First-principles data

monoclinic Ti2Ta2Mo3 [C2/m, monoclinic]
functional: r²SCAN
mean atoms-in-molecules (AIM) charge on Ti: 1.11 e
mean atoms-in-molecules (AIM) charge on Ta: 0.12 e
mean atoms-in-molecules (AIM) charge on Mo: -0.82 e

Sr2IrCuN [P4/mmm]
functional: r²SCAN
mean atoms-in-molecules (AIM) charge on Sr: 1.36 e
mean atoms-in-molecules (AIM) charge on Ir: -0.44 e
mean atoms-in-molecules (AIM) charge on Cu: -0.94 e
mean atoms-in-molecules (AIM) charge on N: -1.34 e

monoclinic CuCrTiS4 [P2/m, monoclinic]
functional: r²SCAN
mean atoms-in-molecules (AIM) charge on Cu: 0.68 e
mean atoms-in-molecules (AIM) charge on Cr: 1.38 e
mean atoms-in-molecules (AIM) charge on Ti: 1.83 e
mean atoms-in-molecules (AIM) charge on S: -0.97 e

orthorhombic RbCuZnSe2 [Cmme, orthorhombic]
functional: r2SCAN+rVV10
mean atoms-in-molecules (AIM) charge on Rb: 0.82 e
mean atoms-in-molecules (AIM) charge on Cu: 0.27 e
mean atoms-in-molecules (AIM) charge on Zn: 0.79 e
mean atoms-in-molecules (AIM) charge on Se: -0.94 e

hexagonal Ba3SrGa3 [P63/mmc, hexagonal]
functional: r²SCAN
mean atoms-in-molecules (AIM) charge on Ba: 0.97 e
mean atoms-in-molecules (AIM) charge on Sr: 1.10 e
mean atoms-in-molecules (AIM) charge on Ga: -1.34 e

orthorhombic Zr6In5Ga [Immm, orthorhombic]
functional: r²SCAN
mean atoms-in-molecules (AIM) charge on Zr: 0.90 e
mean atoms-in-molecules (AIM) charge on In: -0.87 e
mean atoms-in-molecules (AIM) charge on Ga: -1.06 e

cubic InCr2Te4 [Fd-3m, cubic]
functional: r2SCAN+rVV10
mean atoms-in-molecules (AIM) charge on In: 0.74 e
mean atoms-in-molecules (AIM) charge on Cr: 1.00 e
mean atoms-in-molecules (AIM) charge on Te: -0.69 e

cubic AgHf4Te8 [F-43m, cubic]
functional: r2SCAN+rVV10
mean atoms-in-molecules (AIM) charge on Ag: 0.13 e
mean atoms-in-molecules (AIM) charge on Hf: 1.81 e
mean atoms-in-molecules (AIM) charge on Te: -0.92 e

CsAuSe4 [Cmcm]
functional: r2SCAN+rVV10
mean atoms-in-molecules (AIM) charge on Cs: 0.81 e
mean atoms-in-molecules (AIM) charge on Au: 0.15 e
mean atoms-in-molecules (AIM) charge on Se: -0.24 e

tetragonal MgAu5Zn [P4/mmm, tetragonal]
functional: r²SCAN
mean atoms-in-molecules (AIM) charge on Mg: 1.65 e
mean atoms-in-molecules (AIM) charge on Au: -0.45 e
mean atoms-in-molecules (AIM) charge on Zn: 0.61 e

triclinic C14H38N4NiO10 [P-1, triclinic]
functional: r2SCAN+rVV10
mean atoms-in-molecules (AIM) charge on N: -1.12 e
mean atoms-in-molecules (AIM) charge on H: 0.26 e
mean atoms-in-molecules (AIM) charge on Ni: 1.22 e
mean atoms-in-molecules (AIM) charge on C: 0.43 e
mean atoms-in-molecules (AIM) charge on O: -1.28 e

orthorhombic Ca2FeRhSn4 [Amm2, orthorhombic]
functional: r²SCAN
mean atoms-in-molecules (AIM) charge on Ca: 1.36 e
mean atoms-in-molecules (AIM) charge on Fe: -0.25 e
mean atoms-in-molecules (AIM) charge on Rh: -1.13 e
mean atoms-in-molecules (AIM) charge on Sn: -0.34 e

KCaRhCl6 [P-31c]
functional: r2SCAN+rVV10
mean atoms-in-molecules (AIM) charge on K: 0.87 e
mean atoms-in-molecules (AIM) charge on Ca: 1.60 e
mean atoms-in-molecules (AIM) charge on Rh: 1.04 e
mean atoms-in-molecules (AIM) charge on Cl: -0.59 e

Cu2CdTe3O8Cl2 [P2/c]
functional: r2SCAN+U+rVV10
mean atoms-in-molecules (AIM) charge on Cu: 1.25 e
mean atoms-in-molecules (AIM) charge on Cd: 1.34 e
mean atoms-in-molecules (AIM) charge on Te: 2.37 e
mean atoms-in-molecules (AIM) charge on Cl: -0.67 e
mean atoms-in-molecules (AIM) charge on O: -1.20 e

Ba2YbInSe5 [Cmc21]
functional: r2SCAN+rVV10
mean atoms-in-molecules (AIM) charge on Ba: 1.45 e
mean atoms-in-molecules (AIM) charge on Yb: 1.76 e
mean atoms-in-molecules (AIM) charge on In: 1.10 e
mean atoms-in-molecules (AIM) charge on Se: -1.15 e

tetragonal Sr2Rh3IrGa4 [P-4m2, tetragonal]
functional: r²SCAN
mean atoms-in-molecules (AIM) charge on Sr: 1.40 e
mean atoms-in-molecules (AIM) charge on Rh: -0.96 e
mean atoms-in-molecules (AIM) charge on Ir: -1.12 e
mean atoms-in-molecules (AIM) charge on Ga: 0.30 e

monoclinic NiPt8Ga2 [C2/m, monoclinic]
functional: r²SCAN
mean atoms-in-molecules (AIM) charge on Ni: 0.51 e
mean atoms-in-molecules (AIM) charge on Pt: -0.31 e
mean atoms-in-molecules (AIM) charge on Ga: 0.98 e

Zr3Ni4Ge4 [Immm]
functional: r²SCAN
mean atoms-in-molecules (AIM) charge on Zr: 1.59 e
mean atoms-in-molecules (AIM) charge on Ni: -0.42 e
mean atoms-in-molecules (AIM) charge on Ge: -0.78 e

monoclinic Na2PuZrTe4 [P2/m, monoclinic]
functional: r2SCAN+rVV10
mean atoms-in-molecules (AIM) charge on Na: 0.85 e
mean atoms-in-molecules (AIM) charge on Pu: 1.50 e
mean atoms-in-molecules (AIM) charge on Zr: 1.71 e
mean atoms-in-molecules (AIM) charge on Te: -1.23 e

C26H36Br2N4O6 [P-1]
functional: r2SCAN+rVV10
mean atoms-in-molecules (AIM) charge on C: 0.37 e
mean atoms-in-molecules (AIM) charge on H: 0.09 e
mean atoms-in-molecules (AIM) charge on O: -1.24 e
mean atoms-in-molecules (AIM) charge on N: -1.34 e
mean atoms-in-molecules (AIM) charge on Br: -0.07 e

AgCoTeO6 [Cc]
functional: r2SCAN+U
mean atoms-in-molecules (AIM) charge on Ag: 1.18 e
mean atoms-in-molecules (AIM) charge on Co: 1.68 e
mean atoms-in-molecules (AIM) charge on Te: 3.38 e
mean atoms-in-molecules (AIM) charge on O: -1.04 e

hexagonal Nb2VB6 [P6/mmm, hexagonal]
functional: r²SCAN
mean atoms-in-molecules (AIM) charge on Nb: 1.44 e
mean atoms-in-molecules (AIM) charge on V: 1.28 e
mean atoms-in-molecules (AIM) charge on B: -0.69 e

tetragonal Y2AgZnAs2O2 [P-4m2, tetragonal]
functional: r²SCAN
mean atoms-in-molecules (AIM) charge on Y: 2.14 e
mean atoms-in-molecules (AIM) charge on Ag: -0.02 e
mean atoms-in-molecules (AIM) charge on Zn: 0.56 e
mean atoms-in-molecules (AIM) charge on As: -0.98 e
mean atoms-in-molecules (AIM) charge on O: -1.43 e

monoclinic Ca3Al3P [P21/m, monoclinic]
functional: r²SCAN
mean atoms-in-molecules (AIM) charge on Ca: 1.36 e
mean atoms-in-molecules (AIM) charge on Al: -0.65 e
mean atoms-in-molecules (AIM) charge on P: -2.14 e

monoclinic tantalum trisulfide [C2/m, monoclinic]
functional: r2SCAN+rVV10
mean atoms-in-molecules (AIM) charge on Ta: 2.06 e
mean atoms-in-molecules (AIM) charge on S: -0.69 e

triclinic MgFe4(PO4)4 [P1, triclinic]
functional: r2SCAN+U
mean atoms-in-molecules (AIM) charge on Mg: 1.77 e
mean atoms-in-molecules (AIM) charge on Fe: 1.74 e
mean atoms-in-molecules (AIM) charge on P: 3.89 e
mean atoms-in-molecules (AIM) charge on O: -1.52 e

tetragonal ScAgAs2 [P4/nmm, tetragonal]
functional: r²SCAN
mean atoms-in-molecules (AIM) charge on Sc: 1.64 e
mean atoms-in-molecules (AIM) charge on Ag: 0.02 e
mean atoms-in-molecules (AIM) charge on As: -0.83 e

FeC4O4Br2 [C2]
functional: r2SCAN+U+rVV10
mean atoms-in-molecules (AIM) charge on Fe: 1.02 e
mean atoms-in-molecules (AIM) charge on C: 1.13 e
mean atoms-in-molecules (AIM) charge on O: -1.15 e
mean atoms-in-molecules (AIM) charge on Br: -0.47 e

orthorhombic CaGa5 [Immm, orthorhombic]
functional: r²SCAN
mean atoms-in-molecules (AIM) charge on Ca: 1.35 e
mean atoms-in-molecules (AIM) charge on Ga: -0.27 e

monoclinic LaAu2Al3 [C2/m, monoclinic]
functional: r²SCAN
mean atoms-in-molecules (AIM) charge on La: 1.58 e
mean atoms-in-molecules (AIM) charge on Au: -2.76 e
mean atoms-in-molecules (AIM) charge on Al: 1.31 e

Sr6Pt2In [Immm]
functional: r²SCAN
mean atoms-in-molecules (AIM) charge on Sr: 1.12 e
mean atoms-in-molecules (AIM) charge on Pt: -2.05 e
mean atoms-in-molecules (AIM) charge on In: -2.16 e

monoclinic YRh2Sb [P21/m, monoclinic]
functional: r²SCAN
mean atoms-in-molecules (AIM) charge on Y: 1.70 e
mean atoms-in-molecules (AIM) charge on Rh: -0.84 e
mean atoms-in-molecules (AIM) charge on Sb: -0.02 e